DFT results

Compound & Space group & Case & Method & Remark & Result \\
\hline
rhombohedral ordered Ta$_{0.5}$Nb$_{0.5}$C & R$\bar{3}$m & (11$\bar{2}$0)-oriented surface, film thickness 7.9 Å & DFT (PBEsol) & - & near-Fermi-level density of states (DOS, window half-width ≈ 0.2 eV) 0.490 states/eV per atom \\
B2 ScRu & Pm$\bar{3}$m & - & DFT (PBE) & - & near-Fermi-level density of states (DOS, window half-width ≈ 0.2 eV) 0.965 states/eV per atom; ⟨v$_F$⟩ 4.977 10⁵ m/s \\
monoclinic Ti$_3$CN$_2$ & C2/m & (100)-oriented surface, film thickness 13.5 Å & DFT-LDA & - & near-Fermi-level density of states (DOS, window half-width ≈ 0.2 eV) 0.356 states/eV per atom \\
Ta & - & (111) film, about 10 Å thick, with Ti for the outermost Ta & r2SCAN meta-GGA & - & near-Fermi-level density of states (DOS, window half-width ≈ 0.2 eV) 1.339 states/eV per atom \\
orthorhombic FeCoNi & Imm2 & (010)-oriented surface, film thickness 8.8 Å & DFT (PBEsol) & - & near-Fermi-level density of states (DOS, window half-width ≈ 0.2 eV) 1.142 states/eV per atom; spin polarisation near the Fermi level -71.77 %; maximum local spin moment 2.844 μ_B \\
Ag & - & (001)-oriented surface, film thickness 6.1 Å & DFT (PBEsol) & - & near-Fermi-level density of states (DOS, window half-width ≈ 0.2 eV) 0.343 states/eV per atom \\
orthorhombic ordered Hf$_{0.5}$Ti$_{0.5}$GeSi & F222 & (110)-oriented surface, film thickness 8.6 Å & DFT (PBEsol) & - & near-Fermi-level density of states (DOS, window half-width ≈ 0.2 eV) 0.625 states/eV per atom \\
rhombohedral MnAsO$_3$ & R3m & (11$\bar{2}$0)-oriented surface, film thickness 10.9 Å & DFT (PBEsol) & - & near-Fermi-level density of states (DOS, window half-width ≈ 0.2 eV) 0.167 states/eV per atom; spin polarisation near the Fermi level 100 %; maximum local spin moment 3.697 μ_B \\
rhombohedral K$_4$ZnCSe & R3m & (11$\bar{2}$0)-oriented surface, film thickness 11.1 Å & DFT (PBEsol) & doubtful & near-Fermi-level density of states (DOS, window half-width ≈ 0.2 eV) 0.194 states/eV per atom \\
trigonal ZrTa$_2$C$_3$ & P$\bar{3}$m1 & (10$\bar{1}$0)-oriented surface, film thickness 5.5 Å & DFT (PBE) & - & near-Fermi-level density of states (DOS, window half-width ≈ 0.2 eV) 0.540 states/eV per atom \\
tetragonal Zr$_3$CN$_2$ & I4/mmm & (001)-oriented surface, film thickness 6.9 Å & DFT (PBEsol) & - & near-Fermi-level density of states (DOS, window half-width ≈ 0.2 eV) 0.249 states/eV per atom \\
full-Heusler LiPd$_2$Ge & - & (110)-oriented surface, film thickness 6.4 Å & WC & - & near-Fermi-level density of states (DOS, window half-width ≈ 0.2 eV) 0.455 states/eV per atom \\
hexagonal ZrWC$_2$ & P$\bar{6}$m2 & - & DFT (PBE) & - & near-Fermi-level density of states (DOS, window half-width ≈ 0.2 eV) 0.171 states/eV per atom; ⟨v$_F$⟩ 5.071 10⁵ m/s \\
ordered W$_{0.5}$Mo$_{0.5}$Si$_2$ & - & slab cut parallel to the (100) plane, ~8 Å slab cut parallel to the {001} planes of the tetragonal parent structure & r2SCAN meta-GGA & - & near-Fermi-level density of states (DOS, window half-width ≈ 0.2 eV) 0.416 states/eV per atom \\
Ti4CN3 & P4/mmm & (110) surface, 10.6 Å film & WC & - & near-Fermi-level density of states (DOS, window half-width ≈ 0.2 eV) 0.432 states/eV per atom \\
CsCl-type YCu & - & - & r2SCAN meta-GGA & - & near-Fermi-level density of states (DOS, window half-width ≈ 0.2 eV) 0.541 states/eV per atom; ⟨v$_F$⟩ 6.389 10⁵ m/s \\
monoclinic CoAl & C2/m & (001)-oriented surface, film thickness 7.8 Å & r2SCAN meta-GGA & - & near-Fermi-level density of states (DOS, window half-width ≈ 0.2 eV) 0.488 states/eV per atom; spin polarisation near the Fermi level -3.97 %; maximum local spin moment 1.459 μ_B \\
Hf2NbN3 & Immm & - & rVV10 & - & near-Fermi-level density of states (DOS, window half-width ≈ 0.2 eV) 0.311 states/eV per atom \\
tetragonal WGe$_2$ & I4/mmm & (001)-oriented surface, film thickness 4.1 Å & PW91 & - & near-Fermi-level density of states (DOS, window half-width ≈ 0.2 eV) 1.253 states/eV per atom \\
orthorhombic TaNiB$_2$ & Pnma & (001)-oriented surface, film thickness 8.1 Å & DFT (PBEsol) & - & near-Fermi-level density of states (DOS, window half-width ≈ 0.2 eV) 0.539 states/eV per atom \\
NbC & - & slab cut parallel to the (001) plane, ~11 Å thick & rSCAN & - & near-Fermi-level density of states (DOS, window half-width ≈ 0.2 eV) 0.347 states/eV per atom \\
orthorhombic CoB & Pnma & (010)-oriented surface, film thickness 9.1 Å & WC & doubtful & near-Fermi-level density of states (DOS, window half-width ≈ 0.2 eV) 0.272 states/eV per atom \\
Mo & - & (110)-oriented surface, film thickness 4.5 Å & LDA (VWN) & - & near-Fermi-level density of states (DOS, window half-width ≈ 0.2 eV) 1.065 states/eV per atom \\
Fe2GeSi & Pmn21 & (010) surface, 11.0 Å film & DFT (PBEsol) & - & near-Fermi-level density of states (DOS, window half-width ≈ 0.2 eV) 0.706 states/eV per atom; spin polarisation near the Fermi level -31.86 %; maximum local spin moment 2.031 μ_B \\
L12 Ag$_3$Au & - & (111)-oriented surface, film thickness 7.2 Å & DFT (PBE) & doubtful & near-Fermi-level density of states (DOS, window half-width ≈ 0.2 eV) 0.497 states/eV per atom \\
rhombohedral IrCu & R$\bar{3}$m & - & r2SCAN meta-GGA & - & near-Fermi-level density of states (DOS, window half-width ≈ 0.2 eV) 1.131 states/eV per atom; ⟨v$_F$⟩ 3.802 10⁵ m/s \\
ScZn2 & I41/amd & (001) surface, 11.8 Å film & DFT-LDA & - & near-Fermi-level density of states (DOS, window half-width ≈ 0.2 eV) 0.784 states/eV per atom \\
GaAlNP & R3m & - & r2SCAN meta-GGA & - & near-Fermi-level density of states (DOS, window half-width ≈ 0.2 eV) 0.126 states/eV per atom \\
BaPtSi & - & slab cut parallel to the (001) plane, ~10 Å thick, indexed on the ordered crystal's axes, outermost Pt replaced by Ga & DFT-LDA & - & near-Fermi-level density of states (DOS, window half-width ≈ 0.2 eV) 0.436 states/eV per atom \\
cubic TaC & - & - & DFT-LDA & - & near-Fermi-level density of states (DOS, window half-width ≈ 0.2 eV) 0.312 states/eV per atom; ⟨v$_F$⟩ 9.681 10⁵ m/s \\
orthorhombic CoNiGeSi & Pmn2$_1$ & (010)-oriented surface, film thickness 10.6 Å & PW91 & - & near-Fermi-level density of states (DOS, window half-width ≈ 0.2 eV) 0.756 states/eV per atom \\
3R-NbS2 & R3m & sheet, 4 layers & rev-vdW-DF2 & - & near-Fermi-level density of states (DOS, window half-width ≈ 0.2 eV) 0.926 states/eV per atom \\